First-principles data

Formula; Symmetry; System; Theory; Remark; Substitution energy [eV]
alpha′-Ag3In; -; In-site Bi (BiIn), 1-in-8 replacement; r2SCAN+SOC; doubtful; 0.78
FrAu3Se2; P-3m1, trigonal; Au-site Ag (AgAu), 1-in-18 replacement; vdW-DF2; doubtful: it relaxed to a cell whose proportions differ from the given one's by over 8%; 0.06
Hf2ZrSeTe5; P3m1; Nb substituting for Hf (next to 6 Te), 1 in 8; r2SCAN+rVV10; doubtful: it includes the strain energy of another functional's geometry; 1.65
Cu2AsO4; I41/amd; Si substituting for As, 1 in 4; DFT-r2SCAN; -; -4.83
Mg3HgS4; Pmn21, orthorhombic; Mg-site Ag (AgMg) (site 2 of 2), 1-in-12 replacement; DFT-HSE06; doubtful: it includes the strain energy of another functional's geometry; 4.20
MgIn2SnAs4; I-42m, tetragonal; In-site Pb (PbIn), 1-in-10 replacement; DFT-PBEsol; -; 1.15
SrB2PtO6; R-3, rhombohedral; B-site Ge (GeB), 1-in-8 replacement; DFT-PBEsol; -; 3.82
GeSi7; P1; P substituting for Si (site 6 of 14), 1 in 28; DFT-PBEsol; -; 0.14
InAl3PAs3; P3m1, trigonal; P-site S (SP) (next to 3 Al and 1 In), 1-in-6 replacement; MACE-MPA-0 (machine-learned potential); -; -0.37
ThSi2-type YSi2; I41/amd; Bi substituting for Si, 1 in 20; DFT-PBEsol; -; 1.84
Mo4GaTe4S4; I-4m2, tetragonal; S-site Cl (ClS), 1-in-8 replacement; DFT-r2SCAN; doubtful: it includes the strain energy of another functional's geometry; 0.00
TlSe-type InGaTe2; I4/mcm; Ni substituting for In, 1 in 8; SCAN+rVV10; doubtful: it includes the strain energy of another functional's geometry; 2.52